Simulation summary

At the r²SCAN+rVV10//rev-vdW-DF2 level, the reaction of adsorbed cyclo[CCCH2CHCHCHCH2CH] with adsorbed O to adsorbed cyclo[CCCH2CHCHCCH2CH] and OH on Rh(211) (remark: the same calculation in rev-vdW-DF2 missed its lab check; the slab's lower magnetic state isn't used) shows an activation energy relative to the separately adsorbed reactants of 2.07 eV.
At the r²SCAN+rVV10//rev-vdW-DF2 level, the reaction cyclo[C(CHCH)CHCHCHCH]* + O* → cyclo[C(CHC)CHCHCHCH]* + OH* on Ru(10-11) (remark: the same calculation in rev-vdW-DF2 missed its lab check) shows an activation energy relative to the separately adsorbed reactants of 1.43 eV.
According to r²SCAN+rVV10//rev-vdW-DF2, the reaction Mo(acac)* + H* → Mo* + Hacac* on Mo(321) (Hacac: acetylacetone (enol), acac: acetylacetonate) (remark: the same calculation in rev-vdW-DF2 missed its lab check; a much lower path may exist; only an estimate, as no saddle converged) has an activation energy relative to the separately adsorbed reactants of 2.88 eV.
At the optB88-vdW//rev-vdW-DF2 level, the reaction IrF6* + Si* → IrF5* + SiF* on Ir(211) (remark: the same calculation in rev-vdW-DF2 missed its lab check) shows an activation energy relative to the separately adsorbed reactants of 0.30 eV.